With r2SCAN+D3(BJ)-ATM, we obtain for InAl3PAs3 in Pmm2 (-3% uniaxial strain along [010], other dimensions held) a ΔE vs. the undeformed cell of 9.661 meV per atom and a uniaxial stress σ (positive in tension) of -4.532 GPa.

With r²SCAN, we obtain for ilmenite CdSnO3 in R-3 (-1.5% uniaxial strain along [11-20]) a ΔE vs. the undeformed cell of 1.609 meV per atom and a uniaxial stress σ (positive in tension) of -2.605 GPa.